Task: estimate the r2SCAN+rVV10 result for amorphous Hf0.87Si0.13O1.195N0.537 (remark: a learned potential made the glass).
Answer: vibrational specific heat (harmonic, T = 100 K) 0.114 J/(g K), vibrational specific heat (harmonic, T = 150 K) 0.167 J/(g K), vibrational specific heat (harmonic, T = 200 K) 0.210 J/(g K), vibrational specific heat (harmonic, T = 250 K) 0.244 J/(g K), vibrational specific heat (harmonic, T = 300 K) 0.269 J/(g K) and vibrational specific heat (harmonic, T = 400 K) 0.303 J/(g K)

Q: What does r2SCAN+rVV10 give for amorphous Hf76Zr17Y7 oxynitride with 47% N (remark: a learned potential made the glass)?
A: The vibrational specific heat (harmonic, T = 500 K) is 0.318 J/(g K) and the vibrational specific heat (harmonic, T = 600 K) is 0.329 J/(g K).

Q: What does r2SCAN+rVV10 give for amorphous As50S50 (remark: a learned potential made the glass)?
A: The vibrational specific heat (harmonic, T = 100 K) is 0.267 J/(g K), the vibrational specific heat (harmonic, T = 150 K) is 0.341 J/(g K), the vibrational specific heat (harmonic, T = 200 K) is 0.384 J/(g K), the vibrational specific heat (harmonic, T = 250 K) is 0.409 J/(g K), the vibrational specific heat (harmonic, T = 300 K) is 0.425 J/(g K) and the vibrational specific heat (harmonic, T = 400 K) is 0.442 J/(g K).

Q: What does DFT-r2SCAN give for amorphous Co59Zr20Fe15B6 (remark: a learned potential made the glass)?
A: The vibrational specific heat (harmonic, T = 100 K) is 0.227 J/(g K), the vibrational specific heat (harmonic, T = 150 K) is 0.299 J/(g K), the vibrational specific heat (harmonic, T = 200 K) is 0.335 J/(g K), the vibrational specific heat (harmonic, T = 250 K) is 0.356 J/(g K), the vibrational specific heat (harmonic, T = 300 K) is 0.369 J/(g K) and the vibrational specific heat (harmonic, T = 400 K) is 0.382 J/(g K).

Task: estimate the r2SCAN+rVV10 result for amorphous Si0.95Al0.05O1.136N0.559 (remark: a learned potential made the glass).
Answer: vibrational specific heat (harmonic, T = 100 K) 0.218 J/(g K), vibrational specific heat (harmonic, T = 150 K) 0.371 J/(g K), vibrational specific heat (harmonic, T = 200 K) 0.505 J/(g K), vibrational specific heat (harmonic, T = 250 K) 0.620 J/(g K), vibrational specific heat (harmonic, T = 300 K) 0.718 J/(g K) and vibrational specific heat (harmonic, T = 400 K) 0.867 J/(g K)

Q: What does r2SCAN+rVV10 give for amorphous As31Ge13Se56 (remark: a learned potential made the glass)?
A: The vibrational specific heat (harmonic, T = 500 K) is 0.318 J/(g K) and the vibrational specific heat (harmonic, T = 600 K) is 0.320 J/(g K).

Task: estimate the r2SCAN+rVV10 result for amorphous 75.1HfO2-15.6Al2O3-9.2SiO2 (mol%) (remark: a learned potential made the glass).
Answer: vibrational specific heat (harmonic, T = 500 K) 0.400 J/(g K) and vibrational specific heat (harmonic, T = 600 K) 0.417 J/(g K)

Q: What does r2SCAN+rVV10 give for amorphous Ge27Sb25S24Se24 (remark: a learned potential made the glass)?
A: The vibrational specific heat (harmonic, T = 500 K) is 0.318 J/(g K) and the vibrational specific heat (harmonic, T = 600 K) is 0.320 J/(g K).

Task: estimate the r2SCAN+rVV10 result for amorphous Ge23In17Se60 (remark: a learned potential made the glass).
Answer: vibrational specific heat (harmonic, T = 500 K) 0.293 J/(g K) and vibrational specific heat (harmonic, T = 600 K) 0.295 J/(g K)

Q: What does r2SCAN+rVV10 give for amorphous Si53Y30Al17 oxide (remark: a learned potential made the glass)?
A: The vibrational specific heat (harmonic, T = 500 K) is 0.764 J/(g K) and the vibrational specific heat (harmonic, T = 600 K) is 0.805 J/(g K).

Q: What does DFT-r2SCAN give for amorphous Co60Fe20B20 (remark: a learned potential made the glass)?
A: The vibrational specific heat (harmonic, T = 500 K) is 0.484 J/(g K) and the vibrational specific heat (harmonic, T = 600 K) is 0.492 J/(g K).

Q: What does r2SCAN+rVV10 give for amorphous Ca40Si38Al22 oxide (remark: a learned potential made the glass)?
A: The vibrational specific heat (harmonic, T = 100 K) is 0.289 J/(g K), the vibrational specific heat (harmonic, T = 150 K) is 0.445 J/(g K), the vibrational specific heat (harmonic, T = 200 K) is 0.568 J/(g K), the vibrational specific heat (harmonic, T = 250 K) is 0.664 J/(g K), the vibrational specific heat (harmonic, T = 300 K) is 0.741 J/(g K) and the vibrational specific heat (harmonic, T = 400 K) is 0.851 J/(g K).